compound; space group; case; method; remark; result; expt.
K1 Nb1 O6 Ti2; C2/m; -; SevenNet-0 (machine-learned potential); -; lowest Γ-point phonon frequency excluding acoustic modes (imaginary reported as negative) -40.65 cm⁻¹; -
dicobalt nitride; Pnnm; -; DFT-LDA; -; mean density of states in a window of roughly ±0.2 eV centred on EF 0.879 states/eV per atom; -
Mg2 Pb5 S5 Se2; Cm; -; DFT-LDA; -; calculated bandgap energy 0.48 eV; -
Ga1 Ni2 O6 P1; R3; -; MACE-MPA-0 (machine-learned potential); -; lowest Γ-point phonon frequency excluding acoustic modes (imaginary reported as negative) 158.2 cm⁻¹; -
YAgAl; P-6m2; -; r2SCAN meta-GGA; -; mean atomic volume 21.6 Å³/atom; -
Ag4 Al1 Cu3; I4/mmm; ε_[001] = +2.4%, uniaxial; SevenNet-0 (machine-learned potential); -; "strain energy Es 0.990 meV atom⁻¹; uniaxial stress (+ tensile, − compressive) 0.904 GPa"; -
Hf7 Mo1; P4/mmm; -; DFT (PBEsol); -; "c33 134.2 GPa; c44 51.57 GPa; Voigt-Reuss-Hill Poisson ratio ν_VRH 0.341; longitudinal wave speed cL in a polycrystal 3.535 km s⁻¹; transverse acoustic velocity vT in polycrystalline form 1.738 km s⁻¹; Debye temperature from elastic wave velocities 211.6 K"; -
Au3Cu; Pmmn; -; MACE-MPA-0 (machine-learned potential); -; "modulus of rigidity (Hill average) 22.18 GPa; Young's modulus E in the Hill approximation 63.14 GPa; ΔE relative to Pm-3m 6.92 meV atom⁻¹; Voigt-Reuss-Hill Poisson ratio ν_VRH 0.423; longitudinal wave speed cL in a polycrystal 3.211 km s⁻¹; transverse acoustic velocity vT in polycrystalline form 1.170 km s⁻¹"; -
Ge1 Mg1 O4 Zn2; I-42m; -; DFT (PBEsol); -; "mass density 4.755 g/cm^3; mean distance to the closest neighbouring atom 2.001 angstrom; unit-cell parameter a 4.704 angstrom; unit-cell edge length c 9.205 angstrom; ⟨d⟩ from the Ge site to its 4 NNs 2.134 angstrom"; -
Ba1 Ni1 O5 Pd1 Y1; P4mm; at 7.5 GPa; DFT-LDA; -; mean density of states in a window of roughly ±0.2 eV centred on EF 0.264 states/eV per atom; -
As1 Ba4 Te3; Pm-3m; -; r2SCAN meta-GGA; -; "mean density of states in a window of roughly ±0.2 eV centred on EF 0.666 states/eV per atom; modulus of rigidity (Hill average) 16.12 GPa; Young's modulus E in the Hill approximation 41.28 GPa; c11 71.93 GPa; c12 11.03 GPa; c44 10.22 GPa"; -
As3 S4 Sb1 Te2; Cm; using the SbGa3S4Te2 cell parameters; M08-HX; -; calculated bandgap energy 3.15 eV; -
Fe1 Sb1 Te1; P2_1/c; -; DFT (PBEsol); -; mean atomic volume 19.8 Å³/atom; -
Cd3 Se4 Sn1; I4/mmm; -3% biaxial strain in (001), no Poisson relaxation; PET-MAD-S 1.6 (machine-learned potential); -; "strain energy Es 21.24 meV atom⁻¹; ⟨σ∥⟩ (tension positive) -5.159 GPa"; -
zirconium(IV) telluride; P6_3mc; ε_[11-20] = +3.6%, uniaxial; OFR2; -; mean density of states in a window of roughly ±0.2 eV centred on EF 0.258 states/eV per atom; -
Hg2PbBi5; Cm; -; PET-OMat-S (machine-learned potential); doubtful: it relaxed to a cell whose proportions differ from the given one's by over 8%; mean atomic volume 32.1 Å³/atom; -
wolframite-type iron(II) tungstate; -; -; r2SCAN meta-GGA; -; index of refraction n for 193 nm light 1.785; refractive index 2.305 (ferberite, single listed value for biaxial crystal)
Ge2 N8 Si1 Ti3; R3m; -; SevenNet-0 (machine-learned potential); -; "modulus of rigidity (Hill average) 108.7 GPa; Young's modulus E in the Hill approximation 280.4 GPa; c11 373.3 GPa; c12 142.8 GPa; c13 137.0 GPa; c33 416.2 GPa"; -
Mo7 Rh6; R-3m; -; r2SCAN meta-GGA; -; mean atomic volume 15.0 Å³/atom; -
Al1 Cl6 Sb1; C2/m; (010) biaxial strain, ε = +0.5%; PBEsol+D3; -; calculated bandgap energy 3.46 eV; -
Co2 Cu1 Nb1 Ti1; P4_2/mnm; -; DFT (PBEsol); -; "mean density of states in a window of roughly ±0.4 eV centred on EF 0.874 states/eV per atom; modulus of rigidity (Hill average) 57.44 GPa; Young's modulus E in the Hill approximation 156.8 GPa; highest phonon frequency at q = 0 for the cell used in the calculation 310.3 cm⁻¹; relative energy vs. Pmc21 ordering 0.049 meV atom⁻¹; Voigt-Reuss-Hill Poisson ratio ν_VRH 0.364"; -
Co2 Mo1 Ru3; P-6m2; -; DFT (PBEsol); -; "unit-cell parameter a 2.667 angstrom; unit-cell edge length c 12.43 angstrom; mass density 11.22 g/cm^3; mean distance to the closest neighbouring atom 2.543 angstrom"; -
Bi1 Sb1 Te3; -; 2D form, uniaxially strained by +2% along a shortest lattice vector; HSEsol; -; IP 5.51 eV; -
MgHf2C; R3m; on the lattice of MgTi2C; DFT (PBEsol); -; c44 -5.53 GPa; -
Ag1 Cu1 P2 Rb4; C2/m; C2/m site ordering, fraction of unlike pairs = 100%; HSE06 hybrid DFT; -; mean atomic volume 30.9 Å³/atom; -
Ba1 In2; P6/mmm; -; PET-OMAD-S (machine-learned potential); -; ΔHf -0.44 eV atom⁻¹; -
AlB2-type manganese diboride; -; -; HISS; -; calculated bandgap energy 0.00 eV; band gap 0 eV (a metal, no gap)
Pt5NiAs; P4/mmm; -; HSE12s; -; total magnetic moment per atom 0.00 Bohr magnetons per atom; -
Cd1 O2 S12 Sn4 Sr4 Zn1; P-4; using the Sr4ZnCdGe4O2S12 cell parameters; r2SCAN meta-GGA; -; effective mass of electrons 0.27 m_e; -
Hg4 N12 P6 S1; I-43m; -; GW (G₀W₀@r²SCAN); -; calculated bandgap energy 3.39 eV; -
C8H7BrO2Ru; P-1; -; optB88-vdW; doubtful; effective mass of electrons 2.56 m_e; -
Ca1 Co1 Zn3; Pm-3m; at 15 GPa; mBEEF; -; mean atomic volume 16.4 Å³/atom; -